Computed values

HSE06-D3(BJ)//r2SCAN+rVV10 run on Si(110), with one H on each top Si atom, etch step (*Si)(*SiH)SiF2 + HF(g) + NH3(g) → (*Si)SiF3 + *SiH2 + NH3(g) (HF breaking the Si-Si chain bond, with NH3 as the proton's relay; once the site has reacted with 1 HF), 1.25 nm² cell (remark: r2SCAN+rVV10 missed its lab check on barriers) finished: activation barrier (from an intermediate) = 0.84 eV, transition-state energy relative to the separated reactants = 0.01 eV, backward barrier from the surface-bound products = 0.90 eV, overall Ea (max. rise from any state to a later one, incl. desorption) = 0.94 eV
ωB97M-V//r2SCAN+rVV10 run on a-SiO2 with 4.1 OH/nm², reaction O-H* + O-MoOCl3* → (O)2MoOCl2* + HCl (later ligand exchange; following O-H* + MoOCl4 → O-MoOCl3* + HCl; the grafted Mo is bonded to one O and one OH of the surface), 1.45 nm² simulation cell (remark: r2SCAN+rVV10 missed its lab check on barriers; one patch of a glass that a learned potential made) finished: energy barrier = 1.23 eV, backward barrier from the adsorbed products = 0.85 eV